Computed values

Within mBEEF, Ga4AlP4As (I-4m2) is found to have a hole mass (harmonic mean over directions) of 0.266 m_e.

Within DFT (PBEsol), a (101) film of Ca5Ag4Zn (about 7 Å thick ({510} on the underlying cubic axes)) is found to have a work function of 3.27 eV.

Within r2SCAN meta-GGA, Ba2LuO6W (Fm-3m) is found to have a volume of 14.4 Å³ per atom.

Within r2SCAN meta-GGA, a thin film exposing the (110) face of IrRhSnZn (t ≈ 9 Å, outermost Ir atoms replaced with Ru) is found to have a theoretical band gap of 0.00 eV.

Within r²SCAN+SOC, a neutral Pd vacancy (site 3 of 5) in TaPd14Cu (P4/mmm) (32-atom cell, from the pure elements) (remark: doubtful: it includes the strain energy of another functional's geometry) is found to have a formation energy of 1.52 eV.

Neutral interstitial Bi (Bi_i) in As2BiSeY4 (P2/m) (supercell size: 32 atoms) was studied in r2SCAN meta-GGA, where its largest shift of a host atom equals 2.843 Å.

Cl on the Se site (Cl_Se) in a sheet of PtS4Se2Ta2 (site fraction 1/10) was studied in r2SCAN meta-GGA, where its density of states within about 0.4 eV of the Fermi level equals 0.125 states/eV per atom.

A neutral B interstitial in MoPd6Zn (P4/mmm) (32-atom cell) was studied in DFT (PBEsol), where its density of states within about 0.4 eV of the Fermi level equals 0.578 states/eV per atom.

W6Mo3Cr3C2N10 (Cm) was studied in DFT (PBEsol), where its theoretical band gap equals 0.00 eV.

Within DFT-LDA, Si substituting for Ga (site 6 of 6) in Ga3PAsSb (Pm) (1 in 12) (remark: doubtful: it includes the strain energy of another functional's geometry) is found to have a substitution energy of 1.10 eV.

Al substituting for In in InGaBAs3 (Imm2) (1 in 5) was studied in MACE-MPA-0 (machine-learned potential), where its substitution energy equals -0.64 eV.

Within rVV10, As substituting for Se (site 2 of 4) in Hf2SnS2Se4 (P3m1) (1 in 16) (remark: doubtful: the moment doesn't fit the electron count, so bands are partly filled on this k-mesh) is found to have a theoretical gap between filled and empty levels of 0.000 eV.

A neutral Mg antisite on the Se site (Mg_Se) (6-fold site) in Ba3MgSe8Y3 (R-3m) (supercell size: 30 atoms) was studied in DFT (PBEsol), where its density of states within about 0.4 eV of the Fermi level equals 0.319 states/eV per atom.

The (101) surface of HgGa2Po4 (I-42m) (5.5 Å film) was studied in r2SCAN meta-GGA, where its surface energy equals 0.33 J/m².

Within r²SCAN+D3(BJ), the neutral As vacancy (V_As) (site 1 of 2) in As2Ga6NP3 (P1) (24-atom cell, chemical potentials of the pure elements) is found to have a formation energy of 2.51 eV.

Au16Al7Ge (P4/mmm) (far pair) was studied in DFT-LDA, where its density of states within about 0.4 eV of the Fermi level equals 0.251 states/eV per atom.